Calculated properties

## interstitial H near the interface of amorphous Y2O3 on amorphous SiO2, 2.0 Å into the amorphous SiO2 from interface 1, bonded to 1 O at charge +1, bonded to 1 Si at charge -1
HISS results
remark: one site in one model; a metastable level in HSE06; includes a wider rearrangement of the stack; the H stays a proton, with its electrons on the stack's own atoms; the same calculation in HSE06 missed its lab check
transition level above valence band of amorphous Y2O3 (+1/0): 5.50 eV